Simulation summary

PBEsol gives MgCu2ZnO4 (space group Pm, #6) a calculated density of 5.053 g/cc, an average nearest-neighbor distance of 1.931 Å, a lattice constant a of 5.228 Å, a lattice parameter b of 3.218 Å, a lattice constant c of 5.485 Å and a lattice parameter β (conventional cell) of 90.02 deg.
LDA predicts that Pb3ZrTi2O9 (space group Pmm2, #25) (under biaxial strain of -1.5% in the (100) plane) has a lattice constant a of 3.984 Å, a lattice parameter b of 11.54 Å, a lattice constant c of 4.126 Å, a calculated density of 8.338 g/cc, an average nearest-neighbor distance of 2.010 Å and a shortest Ti–neighbor distance in the first coordination shell of 1.776 Å.